DFT results

Task: estimate the LAK on r2SCAN geometries result for an O atom (neighbours Zn at 1.90 Å (which has 4 O), Zn at 1.98 Å (4 O), Zn at 2.01 Å (4 O), Zn at 2.04 Å (4 O); 2.97 Å from the defect) at an O vacancy holding one H (charge +1; as H on metal; the missing O was bonded to 2 In and 2 Zn; nearest metals In at 1.9 Å, In at 2.4 Å, Zn at 2.8 Å, Zn at 2.8 Å and Zn at 3.0 Å) in non-crystalline InGaZnO$_{4}$ formed by cooling at 270 kelvin per picosecond (remark: such values missed their lab check; a learned potential made the glass).
Answer: ¹⁷O C_Q 0.79 MHz and electric field gradient asymmetry parameter 0.56